DFT results

According to r²SCAN+D3(BJ), a sheet of Sb2SeTe2 (space group C2/m) (2 layers) has a hole mass (harmonic mean over directions) of 1.739 m_e.